Simulation summary

At the HISS level, NbCoMo4 in Cmm2 shows a calculated band gap of 0.00 eV.